Computed values

Task: estimate the HISS result for N on Si's site near the interface of pseudomorphic Si0.75Ge0.25 on Si(001) (3.7 Å into the Si from interface 1, at a site bonded to 4 Si) (remark: one site in one model; shallow levels aren't counted).
Answer: stable charge state at the VBM of Si0.75Ge0.25 1 e and thermodynamically stable charge state at EF = E_CBM in Si0.75Ge0.25 -1 e

Q: What does HISS give for a silicon vacancy (V_Si) near the interface of SiO2 with (110)-oriented Si0.75Ge0.25 coherently strained to silicon (Si0.75Ge0.25 side of interface 1, d = 2.9 Å) (remark: one site in one model; shallow levels aren't counted; includes a wider rearrangement of the stack; the carrier is trapped on other atoms nearby; its rebonding leaves an atom further out short of a bond)?
A: The stable charge state at the VBM of Si0.75Ge0.25 is 1 e and the thermodynamically stable charge state at EF = E_CBM in Si0.75Ge0.25 is -2 e.